DFT results

Q: What does PET-OMat-S (machine-learned potential) give for the Se_Ga^0 defect (site 4 of 4) in Ga4Se3S (space group C2/m) (32-atom supercell, referenced to the pure elements) (remark: doubtful: it includes the strain energy of another functional's geometry)?
A: The defect formation energy is 2.49 eV.

Q: What does SOGGA11 give for the Ni_Co^0 defect (site 1 of 3) in Co5Ni2Ga (space group Amm2) (32-atom supercell, referenced to the pure elements) (remark: doubtful: it includes the strain energy of another functional's geometry)?
A: The defect formation energy is 0.06 eV.